Cd5TeS4 (space group R3m); r²SCAN+rVV10; electron band mass: 0.13 m₀
AgIO4 (space group I41/a); r2SCAN; bulk modulus K: 52 GPa
Y3MgZn4 (space group R-3m); r2SCAN; bulk modulus K: 63 GPa
Ta5Nb2V (space group Pbam); r2SCAN; minimum tantalum–vanadium bond distance d_min: 2.79 Å; minimum niobium–vanadium bond distance d_min: 2.83 Å; minimum tantalum–niobium bond distance d_min: 2.83 Å
EuCdP2O7 (space group P-1); r2SCAN; minimum phosphorus–oxygen bond distance d_min: 1.50 Å; minimum cadmium–oxygen bond distance d_min: 2.24 Å; minimum europium–oxygen bond distance d_min: 2.48 Å
LiPbRhF6 (space group P-31c); r2SCAN; electron effective mass in the ab plane: 4.4 m₀; me*[001]: 2.5 m₀
CsCuMnCl5 (space group C2/c); r²SCAN+U+rVV10; net magnetization: 0.50 μ_B/atom
ZrNiAs (space group P-6m2); r2SCAN (remark: metallic, and in good metals electrons carry most of the heat); bulk/shear modulus ratio: 1.97; longitudinal wave velocity: 5.90 km s⁻¹; transverse elastic wave velocity vt: 3.25 km s⁻¹; average sound velocity: 3.62 km s⁻¹; Debye temperature θD: 428 K; minimum lattice thermal conductivity: 1.1 W/(m·K)
Sc3Mg3PtSi2 (space group P-62m); r2SCAN; Re εr at 633 nm wavelength: 1.4; ε2 at 633 nm: 15
K2Li2PdO4 (space group C2/m); r2SCAN; minimum lithium–oxygen bond distance d_min: 1.83 Å; minimum palladium–oxygen bond distance d_min: 2.07 Å; minimum potassium–oxygen bond distance d_min: 2.66 Å
Ba4YbRu3O12 (space group Cm); r2SCAN; n(Ru 4d) per atom summed over filled states: 5.8; Ru 4d-band center vs. VBM (occupied states): -4.37 eV; n(O 2p) per atom summed over filled states: 5.0; O 2p-band center vs. VBM (occupied states): -3.74 eV
Hf3Co2Ga4 (space group P-6); r2SCAN; formation energy: -0.53 eV/atom